Simulation summary

Q: What does HSE06 give for a neutral Sr-site vacancy (V_Sr) in Ba2SrIn (P4mm, #99) (32-atom cell, from the pure elements) (remark: doubtful: it includes the strain energy of another functional's geometry)?
A: The defect formation energy is 1.59 eV.